* the gas-phase dissociative electron attachment e⁻ + Rh(MeCp)(CO)2 → Rh(MeCp)(CO)⁻ + CO: PBE0-D3(BJ)//ωB97X-D3(BJ) (remark: not checked against measurements) thermodynamic energy threshold E$_{thr}$ at 0 K 0.98 eV
* dissociative electron ionisation of an isolated NbO molecule (products: Nb, O⁺, 2 e⁻): ωB97M-V//ωB97X-D3(BJ) (remark: not checked against measurements) thermodynamic energy threshold E$_{thr}$ at 0 K 21.16 eV
* the gas-phase dissociative electron attachment e⁻ + W(NtBu)2(NMe2)2 → W(NtBu)(NMe2)2⁻ + NtBu: PBE0-D3(BJ)//ωB97X-D3(BJ) (remark: not checked against measurements) thermodynamic energy threshold E$_{thr}$ at 0 K 5.16 eV
* gas-phase DEA pathway from GeF(NH$_{2}$)$_{3}$ to the fragment anion NH$_{2}$⁻ and its neutral counterpart GeF(NH$_{2}$)$_{2}$: ωB97M-V//ωB97X-D3(BJ) (remark: not checked against measurements) thermodynamic energy threshold E$_{thr}$ at 0 K 3.12 eV